Calculations on goslarite (ZnSO4·7H2O) with RPBE yield a volume of 10.1 Å³/atom.
With r2SCAN+rVV10, corrected for spin-orbit coupling, we obtain for TlSe-type TlS a formation energy of -0.28 eV/atom. In experiments on TlS (I4/mcm), the formation enthalpy is -52.72 kJ/mol, or -0.2732 eV/atom (298 K).
With r2SCANh, we obtain for FeCr2O4 [Fd-3m] an isotropic shear modulus of 66.8 GPa, an isotropic Young's modulus of 181 GPa, an isotropic Poisson's ratio of 0.350, an elastic constant C11 of 261 GPa, an elastic constant C12 of 172 GPa and an elastic constant C13 of 172 GPa. As measured, it has a shear modulus of 104.9 GPa (chromite, spinel, single crystal, 298 K), a C11 of 322.5 GPa (chromite, single crystal, 298 K) and a C12 of 144 GPa (chromite, spinel, single crystal, 298 K).
With BLYP, we obtain for γ-LiAlO2 a longitudinal speed of sound of 8.11 km/s, a transverse speed of sound of 4.71 km/s and a Debye temperature of 701 K. Experiment gives LiAlO2 (phase not stated) a Debye temperature of 676 K (calorimetric, low-temperature heat capacity).